First-principles data

At the HSE06 level, ordered CuSiAsSe0.25S0.75 [Pm] shows a calculated band-gap energy (incl. SOC) of 1.17 eV.